Relaxed structures from a DFT study of these cases:
- an O vacancy with added H near the interface of amorphous HfO2 on amorphous SiO2 (model 2)
- an O vacancy near the interface of amorphous HfO2 on amorphous SiO2 (model 2)

They can include metastable forms and reference structures, such as a clean host or a free molecule. Learned potentials proposed many of the starting structures, and made any amorphous part.

A periodic cell (HHf40O150Si35, charge -1), relaxed in r2SCAN:
226
Lattice="11 0 0 0 11 0 0 0 24.807" pbc="T T T"
O 3.097 1.723 0.095
Hf 7.682 1.786 0.361
O 7.216 8.11 0.491
O 4.932 9.441 0.456
O 2.399 9.933 0.476
O 0.781 7.67 0.623
Hf 1.378 0.756 0.706
O 8.689 3.373 1.045
Hf 6.645 4.596 1.033
O 5.314 6.219 1.128
Hf 8.626 9.286 1.329
O 4.59 3.867 1.483
Hf 10.534 4.206 1.471
Hf 4.504 1.88 1.699
O 0.255 2.223 1.671
Hf 3.38 5.558 1.653
O 8.243 0.234 1.754
Hf 5.377 8.081 1.837
O 3.351 7.764 1.961
O 6.524 2.191 2.1
Hf 1.5 8.685 2.133
O 1.558 4.483 2.163
O 0.628 10.664 2.251
O 9.942 8.493 2.488
O 2.719 1.268 2.637
O 7.394 5.309 2.644
O 6.83 9.233 2.849
O 5.062 0.265 2.91
O 10.238 5.465 3.001
Hf 7.031 0.381 3.368
Hf 0.66 1.387 3.564
O 1.147 7.22 3.556
O 3.256 5.655 3.69
O 5.402 7.211 3.911
Hf 1.258 5.149 4.03
Hf 10.116 7.282 4.042
O 2.268 9.617 4.158
Hf 3.589 0.163 4.341
O 0.015 3.191 4.402
Hf 7.182 5.516 4.54
O 7.55 1.764 4.729
O 10.194 0.75 4.79
O 8.239 7.292 4.792
O 7.894 10.132 4.924
O 5.506 4.416 4.992
Hf 6.473 8.596 5.011
O 1.965 1.301 5.085
O 4.45 1.885 5.065
O 10.72 8.864 5.268
O 4.981 9.985 5.253
O 8.138 4.076 5.388
Hf 4.26 6.004 5.424
O 10.981 5.97 5.504
Hf 9.433 2.575 5.672
O 2.417 4.522 5.662
Hf 6.169 2.668 5.972
Hf 1.657 8.941 5.967
O 6.272 6.647 6.131
Hf 9.474 10.34 6.136
Hf 2.904 2.72 6.236
O 3.061 7.482 6.203
O 2.831 10.394 6.831
O 6.04 0.893 7.044
O 6.353 8.902 7.04
O 8.924 1.052 7.117
O 10.018 3.779 7.227
O 4.538 3.136 7.27
Hf 0.095 5.524 7.409
O 8.925 8.916 7.54
O 0.344 10.085 7.468
Hf 4.875 10.232 7.522
O 4.402 5.685 7.641
O 7.168 3.24 7.743
O 1.015 7.508 7.739
O 1.853 2.156 7.8
Hf 7.487 7.33 7.752
O 9.42 6.46 8.053
O 1.862 4.999 8.261
Hf 2.991 6.84 8.345
Hf 1.732 0.166 8.651
Hf 7.31 1.213 8.705
Hf 10.499 8.527 8.749
Hf 5.343 4.14 8.831
O 7.03 5.513 8.797
O 3.957 8.618 8.766
Hf 8.743 4.257 8.95
O 3.65 0.516 9.043
O 6.089 10.563 9.113
Hf 1.529 3.376 9.523
O 10.739 4.574 9.493
O 7.16 8.042 9.514
O 8.839 2.389 9.648
O 0.541 1.509 9.749
O 5.896 2.336 9.716
O 3.543 3.466 9.976
O 1.716 9.551 10.017
O 10.249 9.963 10.171
O 8.059 0.096 10.346
O 2.943 6.738 10.393
O 10.779 7.387 10.418
O 5.2 5.319 10.504
Hf 9.863 0.929 10.812
Hf 4.436 1.352 10.792
O 8.674 5.375 10.774
Hf 3.513 8.698 10.833
Hf 6.575 9.579 10.794
Hf 6.85 6.444 10.95
O 4.613 10.338 11.217
O 1.509 4.486 11.264
O 5.342 7.954 11.273
Hf 10.652 5.401 11.424
Hf 3.485 5.01 11.64
O 2.667 1.657 11.718
Hf 0.276 8.959 11.736
O 7.949 8.058 11.808
O 10.007 3.38 11.893
O 0.404 0.305 12.175
O 5.945 1.256 12.165
O 8.664 1.34 12.614
O 2.187 8.967 12.608
O 4.758 3.951 12.799
O 6.539 5.903 12.831
O 0.34 7.009 12.767
O 7.255 10.125 12.849
Si 1.635 1.152 12.864
O 7.446 3.516 12.927
Si 7.148 0.762 13.04
Si 8.933 2.953 13.005
O 9.826 9.357 13.036
Si 8.32 8.849 13.147
O 2.75 5.984 13.255
Si 6.175 4.451 13.406
O 1.076 2.369 13.748
O 0.35 4.859 13.788
O 2.453 0.201 13.894
Si 1.291 6.212 13.87
Si 2.402 9.621 14.122
O 9.614 3.061 14.454
O 7.942 8.136 14.519
O 7.076 1.048 14.603
Si 0.203 3.423 14.596
O 3.798 9.025 14.634
O 6.223 4.408 15.022
O 1.186 9.305 15.156
O 1.301 6.793 15.387
O 8.41 5.799 15.684
O 6.011 9.917 15.76
Si 6.222 0.508 15.86
O 4.766 1.191 15.882
Si 8.524 7.418 15.851
O 10.029 7.934 15.998
Si 4.676 9.028 15.982
O 0.604 3.619 16.098
Si 0.624 8.096 16.104
Si 7.244 4.774 16.217
O 5.148 7.529 16.305
O 2.935 2.891 16.671
O 7.843 3.438 16.888
Si 4.157 2.038 17.15
O 7.627 7.83 17.141
O 7.058 0.915 17.177
O 3.781 9.59 17.197
H 1.369 1.362 17.261
Si 1.334 2.853 17.384
O 6.424 5.532 17.392
Si 6.193 7.111 17.473
O 5.413 2.9 17.73
O 0.915 8.334 17.681
Si 6.955 2.424 17.785
O 3.825 0.958 18.349
O 10.864 2.615 18.308
O 1.877 4.065 18.466
Si 3.597 10.394 18.595
O 5.589 7.522 18.885
Si 0.857 9.125 19.119
O 2.144 10.076 19.187
O 7.443 2.371 19.297
O 10.587 10.129 19.299
O 9.475 4.374 19.665
O 4.649 9.83 19.697
Si 10.471 3.064 19.764
Si 1.97 4.269 20.036
Si 5.209 8.402 20.173
O 8.159 10.958 20.219
O 0.824 8.134 20.404
O 9.028 8.518 20.45
Si 8.108 1.544 20.493
O 1.754 5.794 20.525
Si 9.485 10.055 20.48
O 9.656 1.964 20.639
O 3.426 3.819 20.604
O 7.773 6.284 20.598
O 0.767 3.398 20.708
Si 8.995 5.253 20.913
O 4.202 7.542 21.104
O 6.528 8.641 21.056
Si 7.867 7.771 21.24
Si 0.722 6.77 21.279
O 10.237 6.159 21.358
O 5.886 4.206 21.681
O 7.247 1.956 21.806
Si 4.298 4.041 21.923
O 10.04 10.377 21.967
O 8.475 4.288 22.114
Si 7.123 3.463 22.411
O 3.852 5.441 22.642
Si 4.262 7.028 22.643
O 4.172 2.608 22.743
O 1.069 6.965 22.85
O 8.194 7.699 22.834
O 3.851 10.838 23.244
O 5.743 7.095 23.274
O 3.431 8.167 23.481
Si 9.953 10.858 23.498
Si 4.204 1.349 23.729
O 8.769 0.92 23.81
O 0.353 0.558 23.898
O 6.831 3.295 24.009
Si 7.193 7.132 23.967
Si 3.66 9.552 24.291
Si 1.016 6.444 24.393
O 7.611 5.713 24.545
O 9.646 9.638 24.536
O 5.501 1.253 24.743
O 10.9 5.282 24.699
O 2.452 5.805 24.78

A periodic cell (HHf40O150Si35, charge -1), relaxed in r2SCAN:
226
Lattice="11 0 0 0 11 0 0 0 24.807" pbc="T T T"
O 3.092 1.647 0.008
Hf 7.696 1.738 0.297
O 4.937 9.364 0.427
O 2.401 9.854 0.446
O 7.239 8.024 0.503
Hf 1.377 0.693 0.66
O 0.719 7.605 0.793
O 8.694 3.305 1.044
Hf 6.644 4.495 1.064
O 5.321 6.142 1.163
Hf 8.621 9.261 1.292
O 4.541 3.809 1.436
Hf 10.508 4.157 1.523
Hf 4.497 1.829 1.611
O 0.271 2.178 1.633
Hf 3.372 5.512 1.648
O 8.226 0.206 1.722
Hf 5.399 8.023 1.823
O 6.507 2.214 2.004
O 3.372 7.734 1.971
O 1.546 4.457 2.185
Hf 1.558 8.679 2.179
O 0.636 10.632 2.234
O 9.862 8.512 2.538
O 2.728 1.226 2.585
O 7.385 5.23 2.667
O 6.806 9.217 2.842
O 5.082 0.282 2.89
O 10.236 5.483 3.014
Hf 7.044 0.367 3.345
Hf 0.657 1.365 3.526
O 1.151 7.243 3.628
O 3.251 5.648 3.683
O 5.42 7.18 3.905
Hf 1.249 5.16 4.034
Hf 10.103 7.29 4.052
O 2.273 9.635 4.153
Hf 3.6 0.186 4.311
O 10.982 3.183 4.343
Hf 7.169 5.522 4.55
O 7.547 1.775 4.686
O 10.196 0.748 4.776
O 8.233 7.289 4.834
O 7.883 10.139 4.906
O 1.97 1.327 5.041
O 5.494 4.422 4.999
Hf 6.459 8.601 4.996
O 4.454 1.886 5.059
O 4.966 9.986 5.236
O 10.708 8.877 5.279
O 8.107 4.069 5.407
Hf 4.248 6.007 5.42
O 10.957 5.955 5.51
Hf 9.434 2.586 5.65
O 2.404 4.524 5.662
Hf 6.177 2.674 5.956
Hf 1.649 8.955 5.956
O 6.242 6.663 6.14
Hf 9.46 10.354 6.125
Hf 2.904 2.724 6.222
O 3.052 7.495 6.194
O 2.819 10.414 6.823
O 6.044 0.908 7.031
O 6.358 8.933 7.022
O 8.91 1.074 7.099
O 10.016 3.783 7.217
O 4.536 3.143 7.254
Hf 0.074 5.544 7.41
O 8.928 8.937 7.549
O 0.331 10.123 7.456
Hf 4.869 10.25 7.504
O 4.375 5.692 7.628
O 7.157 3.261 7.744
Hf 7.478 7.354 7.739
O 0.998 7.534 7.73
O 1.834 2.176 7.784
O 9.39 6.454 8.046
O 1.841 5.025 8.262
Hf 2.973 6.862 8.33
Hf 1.716 0.196 8.633
Hf 7.304 1.239 8.702
O 3.947 8.641 8.748
Hf 5.331 4.162 8.806
O 7.012 5.539 8.788
Hf 10.505 8.581 8.754
Hf 8.722 4.285 8.93
O 3.636 0.537 9.03
O 6.085 10.587 9.097
Hf 1.51 3.396 9.511
O 10.716 4.588 9.496
O 7.131 8.068 9.498
O 5.88 2.36 9.695
O 8.828 2.422 9.654
O 0.523 1.534 9.75
O 3.527 3.487 9.952
O 1.68 9.565 9.988
O 10.233 10.014 10.184
O 8.038 0.142 10.368
O 2.92 6.769 10.378
O 10.741 7.424 10.41
O 5.178 5.353 10.473
Hf 9.841 0.982 10.836
Hf 4.417 1.389 10.769
O 8.652 5.39 10.774
Hf 3.494 8.731 10.81
Hf 6.553 9.613 10.785
Hf 6.826 6.475 10.93
O 1.491 4.508 11.25
O 4.596 10.374 11.206
O 5.315 7.984 11.261
Hf 10.629 5.429 11.408
Hf 3.473 5.032 11.603
O 2.654 1.708 11.708
Hf 0.25 8.995 11.737
O 7.907 8.102 11.79
O 9.993 3.394 11.945
O 5.937 1.315 12.121
O 0.381 0.392 12.218
O 2.184 9.016 12.575
O 8.637 1.37 12.69
O 4.751 3.95 12.748
O 0.348 7.056 12.722
O 6.51 5.913 12.806
Si 1.648 1.206 12.874
O 7.212 10.175 12.853
Si 7.095 0.81 13.046
O 9.779 9.39 13.014
Si 8.948 2.972 13.088
O 7.471 3.561 13.067
Si 8.271 8.892 13.134
O 2.763 6.01 13.221
Si 6.137 4.476 13.403
O 0.355 4.928 13.75
O 1.177 2.437 13.815
Si 1.309 6.285 13.826
O 2.478 0.237 13.878
Si 2.346 9.657 14.103
O 9.704 3.074 14.52
O 7.847 8.169 14.486
O 6.887 1.125 14.594
Si 0.272 3.516 14.577
O 3.667 9.02 14.734
O 6.062 4.462 15.023
O 1.038 9.37 15.012
O 1.336 6.879 15.324
O 8.297 5.791 15.605
O 5.886 9.973 15.729
Si 8.464 7.409 15.78
O 9.99 7.836 15.817
Si 6.071 0.557 15.862
O 4.608 1.246 16.006
Si 0.555 8.158 16.022
O 0.78 3.857 16.057
Si 4.589 9.05 16.054
Si 7.131 4.802 16.184
O 5.113 7.561 16.333
O 7.739 3.454 16.83
O 7.617 7.828 17.1
O 6.944 0.956 17.158
O 2.682 2.529 17.182
O 3.794 9.618 17.322
Si 4.144 1.926 17.42
O 6.372 5.553 17.396
Si 1.374 3.408 17.492
Si 6.181 7.141 17.478
O 0.788 8.465 17.544
Si 6.898 2.455 17.787
O 5.341 2.953 17.818
O 0.158 2.645 18.26
O 1.861 4.61 18.481
O 4.117 0.852 18.615
Si 3.569 10.337 18.772
O 5.628 7.547 18.902
H 2.345 8.089 19.128
Si 1.114 8.991 19.145
O 7.528 2.366 19.241
O 10.675 9.96 19.24
O 2.031 10.399 19.159
O 9.578 4.357 19.581
Si 10.588 3.074 19.722
O 4.48 9.665 19.927
Si 2.022 4.517 20.108
O 8.282 10.903 20.067
Si 5.173 8.266 20.259
Si 8.222 1.467 20.384
O 8.972 8.445 20.424
Si 9.581 9.931 20.383
O 9.782 1.919 20.483
O 3.474 3.931 20.528
O 0.879 3.473 20.62
O 7.783 6.206 20.57
O 0.668 8.26 20.648
O 1.799 5.92 20.822
Si 9.031 5.205 20.856
O 4.281 7.247 21.136
O 6.492 8.543 21.14
Si 7.855 7.693 21.247
O 10.25 6.084 21.377
Si 0.649 6.885 21.442
O 5.925 4.061 21.595
O 7.379 1.853 21.72
Si 4.343 3.939 21.885
O 10.004 10.324 21.916
O 8.525 4.186 22.015
Si 7.183 3.351 22.327
O 4.16 2.457 22.597
Si 4.299 6.856 22.702
O 3.927 5.252 22.766
O 8.21 7.571 22.838
O 0.884 7.066 23.028
O 3.849 10.722 23.2
O 5.767 6.962 23.347
Si 9.965 10.774 23.443
O 3.456 8.046 23.462
Si 4.198 1.242 23.647
O 8.804 0.857 23.792
O 0.37 0.473 23.851
O 6.873 3.218 23.923
Si 7.233 7.017 23.994
Si 3.663 9.448 24.259
Si 0.941 6.433 24.506
O 9.66 9.568 24.503
O 7.652 5.61 24.598
O 5.497 1.188 24.664
O 10.857 5.233 24.765
O 2.405 5.807 24.803

A periodic cell (HHf40O150Si35, charge -1), relaxed in r2SCAN:
226
Lattice="11 0 0 0 11 0 0 0 24.807" pbc="T T T"
O 3.027 1.674 0.021
Hf 7.613 1.823 0.449
O 4.902 9.389 0.423
O 2.366 9.889 0.425
Hf 1.288 0.703 0.578
O 7.215 8.068 0.558
O 0.674 7.67 0.692
Hf 6.588 4.607 1.038
O 5.242 6.217 1.096
O 8.572 3.432 1.166
O 4.504 3.867 1.389
Hf 10.465 4.213 1.447
Hf 8.55 9.305 1.43
O 0.205 2.215 1.569
Hf 3.305 5.559 1.579
Hf 4.408 1.884 1.663
O 8.133 0.254 1.842
Hf 5.325 8.065 1.831
O 3.297 7.755 1.94
O 1.492 4.494 2.116
Hf 1.464 8.698 2.14
O 6.394 2.209 2.169
O 0.608 10.676 2.201
O 2.653 1.313 2.621
O 7.275 5.386 2.646
O 9.922 8.548 2.555
O 4.948 0.226 2.842
O 6.746 9.23 2.881
O 10.188 5.488 2.979
Hf 6.899 0.386 3.408
Hf 0.636 1.406 3.481
O 3.227 5.625 3.632
O 1.122 7.221 3.572
O 5.327 7.224 3.924
Hf 1.223 5.146 3.992
Hf 10.089 7.283 4.046
O 2.231 9.622 4.15
Hf 3.541 0.173 4.316
O 10.972 3.203 4.329
Hf 7.155 5.53 4.549
O 7.529 1.762 4.737
O 10.192 0.757 4.765
O 8.207 7.308 4.799
O 7.859 10.134 4.923
O 1.928 1.328 5.046
O 4.444 1.88 5.041
O 5.479 4.427 4.997
Hf 6.43 8.598 5.008
O 4.981 10.044 5.231
O 10.695 8.858 5.291
O 8.113 4.073 5.367
Hf 4.213 6.006 5.372
O 10.952 5.952 5.486
Hf 9.42 2.577 5.636
O 2.392 4.523 5.625
Hf 6.154 2.68 5.957
Hf 1.631 8.951 5.965
O 6.244 6.659 6.126
Hf 9.447 10.359 6.098
Hf 2.886 2.722 6.2
O 3.036 7.487 6.187
O 2.817 10.408 6.819
O 6.035 0.911 7.05
O 6.31 8.916 7.039
O 8.914 1.068 7.102
O 10.001 3.788 7.201
O 4.516 3.131 7.252
Hf 0.071 5.544 7.386
O 8.895 8.944 7.527
O 0.334 10.098 7.467
Hf 4.862 10.266 7.516
O 4.382 5.685 7.621
O 7.152 3.26 7.734
Hf 7.463 7.354 7.738
O 0.989 7.524 7.727
O 1.836 2.154 7.77
O 9.395 6.474 8.031
O 1.843 5.011 8.223
Hf 2.979 6.85 8.315
Hf 1.715 0.177 8.643
Hf 7.314 1.225 8.703
Hf 10.467 8.555 8.724
Hf 5.338 4.149 8.791
O 7.022 5.537 8.78
O 3.941 8.628 8.754
Hf 8.725 4.27 8.915
O 3.639 0.524 9.037
O 6.088 10.582 9.12
Hf 1.515 3.391 9.472
O 10.721 4.581 9.469
O 7.166 8.066 9.511
O 8.837 2.41 9.642
O 5.893 2.352 9.701
O 0.545 1.529 9.753
O 3.53 3.46 9.941
O 1.722 9.572 10.029
O 10.262 10.002 10.158
O 8.064 0.124 10.369
O 2.943 6.732 10.364
O 10.749 7.405 10.388
O 5.204 5.325 10.469
Hf 9.862 0.976 10.834
Hf 4.443 1.351 10.775
O 8.666 5.362 10.766
Hf 3.518 8.691 10.814
Hf 6.577 9.603 10.805
Hf 6.848 6.46 10.929
O 1.5 4.481 11.221
O 4.608 10.339 11.217
O 5.348 7.96 11.261
Hf 10.641 5.402 11.382
Hf 3.502 4.976 11.57
Hf 0.286 8.972 11.695
O 2.715 1.665 11.769
O 7.942 8.072 11.808
O 10.009 3.338 11.919
O 5.98 1.245 12.117
O 0.405 0.381 12.207
O 2.192 8.966 12.596
O 8.664 1.332 12.705
O 4.784 3.915 12.739
O 0.378 7.018 12.693
O 6.537 5.891 12.804
Si 1.669 1.166 12.898
O 7.262 10.131 12.894
O 7.49 3.531 13.043
O 9.842 9.366 13.005
Si 7.128 0.767 13.07
Si 8.965 2.94 13.073
Si 8.339 8.855 13.146
O 2.805 5.962 13.179
Si 6.165 4.451 13.395
O 0.372 4.876 13.688
O 1.193 2.394 13.846
Si 1.346 6.216 13.76
O 2.446 0.176 13.926
Si 2.381 9.59 14.121
O 9.711 3.062 14.508
O 7.999 8.115 14.514
O 6.905 1.11 14.613
Si 0.279 3.494 14.565
O 3.748 8.972 14.678
O 6.107 4.443 15.016
O 1.143 9.256 15.122
O 1.401 6.738 15.281
O 8.364 5.731 15.644
O 5.95 9.931 15.714
Si 8.559 7.348 15.828
Si 6.094 0.52 15.875
O 4.606 1.166 16
O 0.761 3.891 16.042
O 10.093 7.753 15.967
Si 0.68 7.982 16.045
Si 4.667 8.984 15.999
Si 7.167 4.754 16.194
O 5.2 7.502 16.286
O 7.711 3.385 16.847
O 2.662 2.53 17.08
O 7.681 7.78 17.117
O 6.918 0.911 17.201
O 3.841 9.518 17.268
Si 4.089 1.873 17.381
O 6.411 5.509 17.408
Si 1.379 3.421 17.461
Si 6.24 7.101 17.469
O 1.113 8.081 17.584
Si 6.861 2.413 17.829
O 5.287 2.87 17.839
O 0.164 2.672 18.243
O 1.926 4.588 18.47
O 3.897 0.795 18.563
Si 3.552 10.229 18.697
O 10.381 9.696 18.815
O 5.66 7.543 18.869
Si 0.788 8.971 18.94
O 2.014 10.031 19.051
O 7.464 2.385 19.295
O 9.578 4.403 19.546
Si 10.587 3.119 19.703
O 4.504 9.648 19.861
O 8.397 10.971 19.886
Si 2.087 4.47 20.099
Si 5.297 8.302 20.232
O 0.88 8.06 20.296
Si 8.24 1.471 20.392
Si 9.734 10.095 20.416
O 9.774 2.007 20.497
O 3.532 3.889 20.533
O 0.902 3.474 20.59
O 7.884 6.335 20.589
O 9.248 8.522 20.601
Si 9.052 5.243 20.843
H 0.067 10.659 20.754
O 1.915 5.859 20.856
O 6.637 8.642 21.044
O 4.375 7.318 21.116
O 10.342 6.041 21.334
Si 0.725 6.847 21.339
Si 8.016 7.825 21.284
O 5.972 4.045 21.594
O 7.442 1.842 21.77
Si 4.395 3.966 21.898
O 8.537 4.229 22.004
O 9.303 10.447 22.109
Si 7.228 3.35 22.354
O 4.167 2.516 22.655
O 4.008 5.314 22.742
Si 4.341 6.927 22.682
O 0.894 7.173 22.916
O 8.257 7.65 22.891
O 3.848 10.779 23.212
O 5.793 7.107 23.331
O 3.449 8.098 23.419
Si 9.794 10.872 23.531
Si 4.175 1.294 23.693
O 0.333 0.383 23.752
O 6.873 3.256 23.949
Si 7.242 7.117 24.011
O 8.901 1.123 24.06
Si 3.636 9.489 24.248
Si 0.901 6.503 24.401
O 7.614 5.68 24.577
O 5.449 1.254 24.74
O 10.807 5.309 24.681
O 2.351 5.851 24.716
O 9.533 9.711 24.658

A periodic cell (HHf40O150Si35, charge +1), relaxed in r2SCAN:
226
Lattice="11 0 0 0 11 0 0 0 24.807" pbc="T T T"
Hf 7.791 1.806 0.321
O 4.969 9.401 0.434
O 2.426 9.901 0.416
O 7.263 8.038 0.462
O 0.745 7.696 0.677
Hf 1.497 0.746 0.794
O 8.747 3.364 1.042
Hf 6.641 4.524 1.066
O 5.316 6.17 1.115
Hf 8.602 9.274 1.312
O 4.531 3.843 1.395
Hf 10.556 4.233 1.459
Hf 4.569 1.868 1.561
O 0.273 2.186 1.581
Hf 3.366 5.543 1.609
O 8.243 0.244 1.717
Hf 5.412 8.027 1.819
O 6.544 2.334 1.933
O 3.377 7.757 1.929
O 1.558 4.467 2.142
Hf 1.557 8.679 2.16
O 0.658 10.649 2.234
O 2.749 1.217 2.48
O 9.893 8.523 2.495
O 7.38 5.302 2.643
O 6.861 9.225 2.798
O 5.136 0.357 2.874
O 10.252 5.499 2.973
Hf 7.084 0.353 3.379
Hf 0.605 1.411 3.557
O 3.255 5.668 3.645
O 1.152 7.24 3.555
O 5.41 7.22 3.882
Hf 1.261 5.172 4.009
Hf 10.108 7.308 4.041
O 2.3 9.634 4.13
Hf 3.625 0.189 4.274
O 10.987 3.206 4.347
Hf 7.168 5.534 4.538
O 10.16 0.769 4.749
O 7.533 1.79 4.681
O 8.235 7.305 4.791
O 7.893 10.137 4.906
O 1.976 1.331 4.977
O 4.439 1.89 5.05
O 5.492 4.432 4.975
Hf 6.462 8.601 5.005
O 10.725 8.898 5.244
O 4.992 10.015 5.191
O 8.111 4.086 5.388
Hf 4.241 6.011 5.406
O 10.977 5.98 5.48
O 2.423 4.532 5.625
Hf 9.414 2.605 5.665
Hf 1.664 8.978 5.95
Hf 6.157 2.683 5.957
O 6.249 6.673 6.114
Hf 9.476 10.358 6.142
Hf 2.894 2.728 6.209
O 3.052 7.506 6.174
O 2.826 10.436 6.805
O 6.039 0.914 7.029
O 6.329 8.93 7.021
O 8.914 1.087 7.084
O 4.52 3.152 7.243
O 10.008 3.811 7.205
Hf 0.069 5.569 7.394
O 0.327 10.132 7.443
O 8.914 8.951 7.531
Hf 4.863 10.268 7.517
O 4.378 5.704 7.612
O 7.148 3.268 7.731
O 0.998 7.552 7.717
O 1.811 2.173 7.753
Hf 7.466 7.362 7.751
O 9.391 6.489 8.036
O 1.837 5.033 8.225
Hf 2.974 6.871 8.323
Hf 1.709 0.203 8.643
Hf 7.294 1.248 8.71
Hf 10.492 8.576 8.748
O 3.936 8.651 8.748
Hf 5.324 4.168 8.804
O 7.009 5.548 8.781
Hf 8.719 4.293 8.929
O 3.627 0.549 9.033
O 6.076 10.595 9.108
Hf 1.503 3.413 9.484
O 10.714 4.61 9.475
O 7.149 8.083 9.508
O 8.83 2.425 9.633
O 5.876 2.369 9.699
O 0.538 1.546 9.752
O 3.514 3.489 9.944
O 1.685 9.572 9.999
O 10.235 10.022 10.165
O 8.039 0.149 10.369
O 2.921 6.765 10.368
O 10.742 7.425 10.401
O 5.178 5.351 10.472
Hf 9.844 0.995 10.83
Hf 4.418 1.384 10.784
O 8.65 5.386 10.768
Hf 3.493 8.726 10.814
Hf 6.556 9.619 10.799
Hf 6.825 6.479 10.936
O 1.484 4.509 11.232
O 4.589 10.368 11.208
O 5.32 7.984 11.256
Hf 10.626 5.434 11.395
Hf 3.468 5.024 11.595
Hf 0.251 9.005 11.721
O 2.678 1.689 11.754
O 7.919 8.09 11.808
O 9.993 3.368 11.914
O 5.944 1.284 12.13
O 0.383 0.386 12.205
O 2.161 9.012 12.604
O 8.642 1.355 12.688
O 4.744 3.947 12.745
O 0.338 7.063 12.725
O 6.508 5.916 12.808
Si 1.638 1.194 12.889
O 7.227 10.153 12.876
O 7.454 3.547 13.006
O 9.804 9.391 13.028
Si 7.108 0.789 13.054
Si 8.933 2.966 13.052
Si 8.3 8.878 13.147
O 2.756 6.006 13.218
Si 6.139 4.468 13.383
O 0.334 4.92 13.71
O 1.147 2.425 13.821
Si 1.298 6.268 13.805
O 2.425 0.224 13.931
Si 2.349 9.64 14.127
O 9.663 3.094 14.496
Si 0.233 3.517 14.547
O 7.936 8.147 14.517
O 6.911 1.097 14.61
O 3.707 9.007 14.69
O 6.109 4.444 15.005
O 1.111 9.328 15.145
O 1.31 6.809 15.337
O 8.352 5.773 15.653
O 5.934 9.909 15.742
Si 8.494 7.393 15.834
Si 6.094 0.5 15.858
O 4.605 1.141 15.975
O 0.715 3.881 16.036
O 10.011 7.866 16.012
Si 4.629 8.987 16.002
Si 0.598 8.082 16.069
Si 7.167 4.768 16.174
O 5.126 7.491 16.293
O 7.727 3.401 16.829
O 2.652 2.5 17.023
O 7.602 7.798 17.132
O 6.918 0.911 17.186
Si 4.09 1.875 17.333
O 3.8 9.519 17.283
Si 1.362 3.369 17.415
O 6.388 5.496 17.392
Si 6.172 7.077 17.462
O 0.935 8.285 17.647
Si 6.847 2.427 17.771
O 5.279 2.888 17.778
O 0.182 2.566 18.208
O 1.888 4.524 18.445
O 3.926 0.822 18.551
Si 3.609 10.259 18.706
O 5.569 7.465 18.877
Si 0.842 9.07 19.073
O 2.098 10.06 19.191
O 10.557 10.059 19.216
O 7.434 2.38 19.254
O 9.613 4.306 19.529
Si 10.602 3.009 19.658
O 4.571 9.666 19.853
Si 2.061 4.404 20.065
O 8.157 10.909 20.104
Si 5.216 8.246 20.226
Si 8.16 1.497 20.373
O 9.751 1.858 20.391
O 0.817 8.1 20.373
O 9.044 8.452 20.45
Si 9.459 9.99 20.395
O 3.519 3.861 20.502
O 7.845 6.192 20.498
O 0.9 3.371 20.574
Si 9.071 5.168 20.793
O 1.852 5.817 20.772
O 4.257 7.32 21.13
O 6.556 8.508 21.067
Si 7.904 7.65 21.223
O 10.294 6.071 21.281
Si 0.715 6.806 21.338
O 5.974 4.093 21.59
O 7.402 1.863 21.754
Si 4.39 3.943 21.86
O 10.034 10.38 21.877
O 8.575 4.179 21.977
Si 7.219 3.379 22.337
O 4.228 2.457 22.567
O 3.95 5.269 22.711
Si 4.316 6.877 22.689
O 8.252 7.544 22.808
H 1.154 0.141 22.947
O 0.936 7.114 22.902
O 3.866 10.733 23.172
O 5.801 6.987 23.287
Si 9.961 10.81 23.416
O 3.486 8.065 23.471
Si 4.266 1.248 23.622
O 0.558 0.376 23.672
O 9.055 1.062 23.805
O 6.918 3.232 23.925
Si 7.255 7.016 23.971
Si 3.703 9.468 24.264
Si 0.969 6.503 24.418
O 9.647 9.662 24.488
O 5.557 1.183 24.637
O 7.658 5.608 24.566
O 10.872 5.318 24.688
O 2.414 5.852 24.744
O 3.141 1.672 24.762
